Calculated properties

the reaction Ru(tmm)(CO)2* → Ru(tmm)(CO)* + CO* on Ru(10-11) (tmm: trimethylenemethane) was studied in optB88-vdW//rev-vdW-DF2 (remark: this method puts whole depositions too far uphill), where its reaction energy with each species adsorbed separately equals -0.32 eV.
Within RPBE//rev-vdW-DF2, the reaction SiCl2* → SiCl* + Cl* on Ni/Si-terminated NiSi(111) precovered with 13.0 Si per nm² (1.16 nm² cell) (remark: not checked against measurements) is found to have a reaction energy with each species adsorbed separately of -0.16 eV.